Computed values

When PbS2Sn (R-3m, rhombohedral) is calculated with SCAN, the calculated energy gap is 0.16 eV. In experiments on PbS2Sn (Pnma), the optical gap is 1.05 eV.